Computed values

Q: What does r²SCAN give for trigonal NiRhZn (#164)?
A: The plasma frequency ωp is 3.99 eV, the √⟨v_F²⟩ is 4.33 ×10⁵ m/s, the ρ0λ product is 18.0 ×10⁻¹⁶ Ω m², the smallest intraband plasma frequency is 3.82 eV, the largest intraband plasma frequency is 4.32 eV and the ρλ product along the best axis is 18.0 ×10⁻¹⁶ Ω m².